Simulation summary

MnF3 [C2/c], start: HSE06 by spin-polarised G₀W₀@HSE06 => HSE06+G0W0 offset of the lowest empty d level above the conduction band minimum 0.00 eV
Cd4CuO5 [P-1], start: HSE06 by spin-polarised G₀W₀@HSE06 => HSE06+G0W0 offset of the lowest empty d level above the conduction band minimum 2.03 eV
Mn2MgF6 [P4_2/mnm], start: HSE06 by spin-polarised G₀W₀@HSE06 => HSE06+G0W0 offset of the lowest empty d level above the conduction band minimum 2.35 eV
FeVB2O6 [P2/c] by spin-polarised G₀W₀@HSE06 => HSE06+G0W0 offset of the lowest empty d level above the conduction band minimum 0.00 eV
CuFeCr4S8 [F-43m] by spin-polarised G₀W₀@HSE06 => HSE06+G0W0 offset of the lowest empty d level above the conduction band minimum 0.00 eV
CdCuO2 [P2_1/c], start: HSE06 by spin-polarised G₀W₀@HSE06 => HSE06+G0W0 offset of the lowest empty d level above the conduction band minimum 1.66 eV
Fe2Rb2O3 [Cm], start: HSE06 by spin-polarised G₀W₀@HSE06 => HSE06+G0W0 offset of the lowest empty d level above the conduction band minimum 1.14 eV
Cu2ZnMnAs2O8 [P1] by spin-polarised G₀W₀@HSE06 => HSE06+G0W0 offset of the lowest empty d level above the conduction band minimum 3.67 eV
K2Fe3O4 [Ibam], start: HSE06 by spin-polarised G₀W₀@HSE06 => HSE06+G0W0 offset of the lowest empty d level above the conduction band minimum 0.76 eV
MgGe2VO6 [R-3], start: HSE06 by spin-polarised G₀W₀@HSE06 => HSE06+G0W0 offset of the lowest empty d level above the conduction band minimum 1.90 eV
Mo3FeO6 [Pc], start: HSE06 by spin-polarised G₀W₀@HSE06 => HSE06+G0W0 offset of the lowest empty d level above the conduction band minimum 0.00 eV
Ag2CoSO4F3 [P1], start: HSE06 by spin-polarised G₀W₀@HSE06 => HSE06+G0W0 offset of the lowest empty d level above the conduction band minimum 0.00 eV
MnCoZn2O4 [Pm], start: HSE06 by spin-polarised G₀W₀@HSE06 => HSE06+G0W0 offset of the lowest empty d level above the conduction band minimum 2.82 eV
Fe2MnNi6Si3O16 [R3m], start: HSE06 by spin-polarised G₀W₀@HSE06 => HSE06+G0W0 offset of the lowest empty d level above the conduction band minimum 0.00 eV
In2Fe3O6 [P-1], start: HSE06 by spin-polarised G₀W₀@HSE06 => HSE06+G0W0 offset of the lowest empty d level above the conduction band minimum 2.72 eV
NiCdO2 [R-3m], start: HSE06 by spin-polarised G₀W₀@HSE06 => HSE06+G0W0 offset of the lowest empty d level above the conduction band minimum 2.27 eV
CuCaO2 [P4/mmm] by spin-polarised G₀W₀@HSE06 => HSE06+G0W0 offset of the lowest empty d level above the conduction band minimum 0.25 eV
Ni3HgXeO8 [R-3m], start: HSE06 by spin-polarised G₀W₀@HSE06 => HSE06+G0W0 offset of the lowest empty d level above the conduction band minimum 1.99 eV
MgFe2Al2GeV2O12 [R3], start: HSE06 by spin-polarised G₀W₀@HSE06 => HSE06+G0W0 offset of the lowest empty d level above the conduction band minimum 0.00 eV
V5S8 [C2/m] by spin-polarised G₀W₀@HSE06 => HSE06+G0W0 offset of the lowest empty d level above the conduction band minimum 0.00 eV
FeCuLa2O6 [R-3], start: HSE06 by spin-polarised G₀W₀@HSE06 => HSE06+G0W0 offset of the lowest empty d level above the conduction band minimum 0.00 eV
CrMoO3 [R3c], start: HSE06 by spin-polarised G₀W₀@HSE06 => HSE06+G0W0 offset of the lowest empty d level above the conduction band minimum 0.00 eV
rhombohedral FeF3 [R-3c], start: HSE06 by spin-polarised G₀W₀@HSE06 => HSE06+G0W0 offset of the lowest empty d level above the conduction band minimum 0.00 eV
VFeMgO4 [Imma], start: HSE06 by spin-polarised G₀W₀@HSE06 => HSE06+G0W0 offset of the lowest empty d level above the conduction band minimum 0.00 eV
VMg4O5 [I4/m], start: HSE06 by spin-polarised G₀W₀@HSE06 => HSE06+G0W0 offset of the lowest empty d level above the conduction band minimum 1.77 eV
Ni3HgO4 [P-3m1], start: HSE06 by spin-polarised G₀W₀@HSE06 => HSE06+G0W0 offset of the lowest empty d level above the conduction band minimum 3.66 eV
NaCu3MnTeO6 [C2], start: HSE06 by spin-polarised G₀W₀@HSE06 => HSE06+G0W0 offset of the lowest empty d level above the conduction band minimum 3.15 eV